Computed values

Formula	Case	Theory	Remark	Surface-normal component of the infrared intensity per cell [km/mol]
amorphous SiO2 surface carrying 4.1 × 10¹⁴ OH/cm²	band of the Si-O stretch of O bonded to C and Si (mixed with the C-C stretch of CH3 bonded to C; one mode per cell) at the reacting site after the step O-H* + SiMe3(OEt) → O-SiMe2(OEt)* + CH4, A_cell = 1.5 nm²	rev-vdW-DF2	not checked against measurements; one small patch, and a learned potential made the glass; the product may have lower forms	2.9